{"compound": "fully OH-capped 4H-SiC(0001) surface, one OH per topmost Si", "system": "ordered monolayer of the aminosilane C10H16F9NSi (O-H* + R-SiMe2(NMe2) → O-SiMe2R* + HNMe2, R = 1H,1H,2H,2H-perfluorohexyl), 3.05 molecules per nm², 1 per cell", "method": "rev-vdW-DF2", "remark": "this kind of calculation missed its lab check; on the hexagonally stacked one of this polytype's two terraces; such tilts were far too large", "chain tilt θ_t away from the perpendicular to the surface [°]": 17}